r²SCAN gives the H-H pair (Hᵢ–Hᵢ) in wurtzite zinc(II) oxide in P6₃mc (charge 0, atom: O with 4 Zn at 1.96 to 2.01 Å, 2.2 Å from the defect) a Bader charge of O (ground state) of -1.27 e and a change in the Bader charge of O (from the perfect crystal) of 0.00 e.